Calculated properties

Li2NiCuH6 [Fm-3m, cubic] (spin-orbit: if heavy) was studied in r2SCAN with the coupling to phonons, where its Sommerfeld coefficient γ in r2SCAN, with any correction for spin-orbit coupling equals 4.78 mJ/(mol K²).
Within DFT (r2SCAN), the Cu7Be6(3 2 0) surface [P4/m, tetragonal] is found to have a surface energy of 2.04 J/m2.